Q: What does rVV10 give for Mo₃S₃Se₂Te in Cm?
A: The volume is 20.8 Å³/atom.

Q: What does r2SCAN+rVV10 give for Cu₂RhSc in P4/mmm?
A: The volume is 13.8 Å³/atom.

Q: What does BLYP give for IrRuSe₆Sr in P312 (remark: doubtful: it relaxed to a cell whose proportions differ from the given one's by over 8%)?
A: The volume is 26.2 Å³/atom.

Task: estimate the PET-MAD-S 1.6+D3(BJ) (machine-learned potential) result for Ga₅In₃S₃Se₅ in P3m1 (at 4 GPa).
Answer: volume 22.8 Å³/atom

Task: estimate the DFT-PBEsol result for Ga4AlP2Bi3 in R3m.
Answer: volume 26.8 Å³/atom

Q: What does DFT (LDA) give for Mg₄SSe₂Te in R3m?
A: The volume is 26.4 Å³/atom.

Task: estimate the DFT-r2SCAN result for Ge₃SSe₂ in C2/m.
Answer: volume 21.3 Å³/atom

Q: What does SOGGA give for CsPSr in R3̄m?
A: The volume is 37.9 Å³/atom.

Task: estimate the DFT-PBEsol result for Ag₂Ga₂MgSr in P3̄m1.
Answer: volume 21.3 Å³/atom

Task: estimate the DFT-r2SCAN result for WCuIrRh in I-4m2.
Answer: volume 13.8 Å³/atom

Q: What does DFT-r2SCAN give for Co₄Fe in R3̄m?
A: The volume is 11.0 Å³/atom.

Task: estimate the MACE-MPA-0 (machine-learned potential) result for Al₃AsInN₃ in R3m ((0001) in-plane biaxial strain of +1.5%).
Answer: volume 14.7 Å³/atom

Q: What does DFT (LDA) give for AuNiTe in P4/nmm?
A: The volume is 17.5 Å³/atom.

Q: What does MS-PBEl give for quaternary Heusler CoMnNiSn?
A: The volume is 13.7 Å³/atom.

Q: What does DFT-r2SCAN give for GeMgO₄Zn in Imma?
A: The volume is 10.3 Å³/atom.

Task: estimate the DFT-PBEsol result for Ba₅CaO₁₈Sr₂Ta₄ in P6̄.
Answer: volume 16.1 Å³/atom